Compound, Space group, experimental value, Theory, Remark, Energy of formation [eV/atom]
MnFeB8, C2/m, -, PET-OMat-S (machine-learned potential), -, -0.20
monoclinic PtNiGeSi, "P2₁/m, #11", -, DFT (PBE), doubtful: it includes the strain energy of another functional's geometry, -0.48
tetragonal Ca₂CdSnS₄, "P4/mmm, #123", -, DFT-LDA, -, -1.45
monoclinic Ru₂Al₉, "P2₁/c, #14", -, AM05, doubtful: it includes the strain energy of another functional's geometry, -0.33
orthorhombic ordered Mg₀.₇₅Zn₀.₂₅O, "Cmmm, #65", -, PW91, doubtful: it includes the strain energy of another functional's geometry, -2.46
cubic PtIrSi, "F-43m, #216", -, DFT (r2SCAN), doubtful: it includes the strain energy of another functional's geometry, -0.06
tetragonal Au₃Ag₂Cu₇, "P-4m2, #115", -, DFT (PBEsol), -, -0.01
CaZrCo10, P6/mmm, -, DFT (PBE), -, 0.00
Cd2Ge2SSeTe2, Pm, -, rev-vdW-DF2, -, -0.27
tetragonal ordered InAs₀.₅Sb₀.₅, "P-4m2, #115", -, DFT (r2SCAN), -, -0.29
RuCo2Ni, Pmm2, -, revPBE, doubtful: it includes the strain energy of another functional's geometry, 0.11
cubic Ni₄TiGeO₈, "F-43m, #216", -, PBE+U, -, -1.96
orthorhombic ordered Ba₀.₅Sr₀.₅TiO₃, "Imm2, #44", -, DFT (r2SCAN), doubtful: it includes the strain energy of another functional's geometry, -3.46
trigonal ordered MoS₀.₅Se₀.₅Te, "P3m1, #156", -, LAK, doubtful: it includes the strain energy of another functional's geometry, -0.44
Li2TaNbSe6, R3, -, SevenNet-0 (machine-learned potential), -, -0.83
Bi8Se3Te, P3m1, -, DFT (PBE), doubtful: it includes the strain energy of another functional's geometry, -0.13
orthorhombic Zr₃NbO₈, "Pmm2, #25", -, revPBE, doubtful: it includes the strain energy of another functional's geometry, -3.00
tetragonal La₂VCrO₆, "P4/mmm, #123", -, DFT (PBE), -, -2.80
tetragonal BaNi₉Si₄, "I4/mcm, #140", -, DFT (PBE), -, -0.46
MgO, Fm-3m, "formation enthalpy = -601.7 kJ/mol (periclase, 298 K, coarse crystals)", PBE+D3(BJ), -, -2.83
t-zirconium(IV) oxide, -, "ZrO2 (baddeleyite, P21/c): formation enthalpy = -262.7 kcal/mol", DFT (PBE), -, -3.42
tetragonal La₂Ba₂CuO₆, "I4/mmm, #139", -, vdW-DF-C09, -, -2.80
hexagonal Ga₂BiI, "P-6m2, #187", -, rev-vdW-DF2, -, -0.11
tetragonal CdSiSb₂, "P4/mmm, #123", -, DFT (PBEsol), -, 0.29